First-principles data

GGA-PBE gives tetragonal Sc2Al2Sn intermetallic [P4/mbm, #127] a mean density of states in a window of roughly ±0.2 eV centred on EF of 0.461 states/eV per atom.
GGA-PBEsol gives monoclinic GeHfSiZr [Pm, #6] (on the lattice of HfTiSiGe) a mean density of states in a window of roughly ±0.2 eV centred on EF of 0.240 states/eV per atom.